First-principles data

HoICl2 [C2/m] was studied in r2SCAN+rVV10, where its Ho 5d orbital occupancy per atom equals 1.7, its I 5p orbital occupancy per atom equals 5.3, its band center ε_5p − E_VBM of occupied I states equals -0.75 eV, its Cl 3p orbital occupancy per atom equals 5.4 and its band center ε_3p − E_VBM of occupied Cl states equals -2.39 eV. orthorhombic Sr₂WO₅ [Cmcm, #63] was studied in r²SCAN, where its W 5d orbital occupancy per atom equals 3.0, its band center ε_5d − E_VBM of occupied W states equals -3.83 eV, its O 2p orbital occupancy per atom equals 5.0 and its band center ε_2p − E_VBM of occupied O states equals -1.84 eV. monoclinic CsRbSn₂Cl₆ [C2/c, #15] was studied in r2SCAN+rVV10, where its Cs 5p orbital occupancy per atom equals 6.0, its band center ε_5p − E_VBM of occupied Cs states equals -7.20 eV, its Rb 4p orbital occupancy per atom equals 6.0, its band center ε_4p − E_VBM of occupied Rb states equals -9.75 eV, its Sn 5s orbital occupancy per atom equals 1.8 and its band center ε_5s − E_VBM of occupied Sn states equals -4.61 eV. Within r²SCAN, orthorhombic Sr₃Ag₄Sn₄ [Immm, #71] is found to have an Ag 4d orbital occupancy per atom of 9.8, a normalized first moment of the occupied Ag 4d projected density of states about E_F of -5.00 eV, a Sn 5s orbital occupancy per atom of 1.6, a normalized first moment of the occupied Sn 5s projected density of states about E_F of -7.13 eV, a Sn 5p orbital occupancy per atom of 3.4 and a normalized first moment of the occupied Sn 5p projected density of states about E_F of -2.18 eV. Within r2SCAN+U, CaAg2PuCl8 [P2/m] is found to have an Ag 4d orbital occupancy per atom of 9.9, a band center ε_4d − E_VBM of occupied Ag states of -1.85 eV, a Pu 6d orbital occupancy per atom of 2.1, a Pu 5f orbital occupancy per atom of 4.9, a band center ε_5f − E_VBM of occupied Pu states of -2.47 eV and a Cl 3p orbital occupancy per atom of 5.5. Within r²SCAN, monoclinic Sr₂Os₃B₅ [C2, #5] is found to have an Os 5d orbital occupancy per atom of 7.0, a normalized first moment of the occupied Os 5d projected density of states about E_F of -3.38 eV, a B 2p orbital occupancy per atom of 2.6 and a normalized first moment of the occupied B 2p projected density of states about E_F of -4.31 eV. monoclinic Li₄ZrTiO₆ [C2, #5] was studied in r²SCAN, where its Zr 4d orbital occupancy per atom equals 1.8, its band center ε_4d − E_VBM of occupied Zr states equals -2.88 eV, its Ti 3d orbital occupancy per atom equals 2.0, its band center ε_3d − E_VBM of occupied Ti states equals -2.79 eV, its O 2p orbital occupancy per atom equals 5.1 and its band center ε_2p − E_VBM of occupied O states equals -1.79 eV. hexagonal Gd₂Co₇B₃ [P6/mmm, #191] was studied in r²SCAN, where its Gd 5d orbital occupancy per atom equals 2.4, its normalized first moment of the occupied Gd 5d projected density of states about E_F equals -2.93 eV, its Gd 4f orbital occupancy per atom equals 7.1, its normalized first moment of the occupied Gd 4f projected density of states about E_F equals -4.60 eV, its Co 3d orbital occupancy per atom equals 7.8 and its normalized first moment of the occupied Co 3d projected density of states about E_F equals -2.41 eV. monoclinic C₁₀H₈HgI₂N₂S₂ [C2/c, #15] was studied in r2SCAN+rVV10, where its C 2p orbital occupancy per atom equals 2.8, its band center ε_2p − E_VBM of occupied C states equals -5.03 eV, its S 3p orbital occupancy per atom equals 3.8, its band center ε_3p − E_VBM of occupied S states equals -3.04 eV, its I 5p orbital occupancy per atom equals 5.5 and its band center ε_5p − E_VBM of occupied I states equals -0.67 eV. monoclinic NpSe₃ [P2₁/m, #11] was studied in r2SCAN+rVV10, where its Np 6d orbital occupancy per atom equals 2.4, its Np 5f orbital occupancy per atom equals 4.0, its normalized first moment of the occupied Np 5f projected density of states about E_F equals -1.59 eV, its Se 4p orbital occupancy per atom equals 4.2 and its normalized first moment of the occupied Se 4p projected density of states about E_F equals -3.10 eV. Within r²SCAN, monoclinic ZnGe₂F₆ [C2/c, #15] is found to have a F 2p orbital occupancy per atom of 5.6 and a band center ε_2p − E_VBM of occupied F states of -3.87 eV. Within r²SCAN, BaPt2GaSn [P4/nmm] is found to have a Ga 4p orbital occupancy per atom of 2.1, a normalized first moment of the occupied Ga 4p projected density of states about E_F of -3.21 eV, a Sn 5s orbital occupancy per atom of 1.6, a normalized first moment of the occupied Sn 5s projected density of states about E_F of -7.66 eV, a Sn 5p orbital occupancy per atom of 2.9 and a normalized first moment of the occupied Sn 5p projected density of states about E_F of -3.29 eV. Within r²SCAN, Mg14NiSn [P-6m2] is found to have a Ni 3d orbital occupancy per atom of 9.1, a normalized first moment of the occupied Ni 3d projected density of states about E_F of -1.28 eV, a Sn 5s orbital occupancy per atom of 1.8, a normalized first moment of the occupied Sn 5s projected density of states about E_F of -7.60 eV, a Sn 5p orbital occupancy per atom of 4.2 and a normalized first moment of the occupied Sn 5p projected density of states about E_F of -3.03 eV. Within r²SCAN, triclinic LiSrHg₂F₈ [P-1, #2] is found to have a Hg 5d orbital occupancy per atom of 9.7, a normalized first moment of the occupied Hg 5d projected density of states about E_F of -4.47 eV, a F 2p orbital occupancy per atom of 5.7 and a normalized first moment of the occupied F 2p projected density of states about E_F of -2.42 eV. Within r2SCAN+U+rVV10, monoclinic RbFe₂PdCl₈ [C2/m, #12] is found to have a Cl 3p orbital occupancy per atom of 5.5 and a band center ε_3p − E_VBM of occupied Cl states of -3.34 eV. TiPdIn2 [P4/mmm] was studied in r²SCAN, where its In 5p orbital occupancy per atom equals 2.2 and its normalized first moment of the occupied In 5p projected density of states about E_F equals -3.43 eV.